## Ca7MgNb16O32 (Cm)
r2SCANh results
bandgap calculated with spin–orbit coupling (SOC): 2.03 eV
ρ: 5.53 g/cc
ΔE vs. competing phases: 11 meV atom⁻¹

## BaSr11Cu12Sc12Se36 (Imm2)
hybrid DFT (HSE06) results
bandgap calculated with spin–orbit coupling (SOC): 1.45 eV

## O20SnTi9 (C2/m)
hybrid DFT (HSE06) results
bandgap calculated with spin–orbit coupling (SOC): 3.51 eV
ρ: 4.58 g/cc
ΔE vs. competing phases: 38 meV atom⁻¹

## Cd8Cu15LiS8Se24Si8 (P1)
r2SCANh results
bandgap calculated with spin–orbit coupling (SOC): 1.62 eV
ρ: 5.10 g/cc
ΔE vs. competing phases: 5 meV atom⁻¹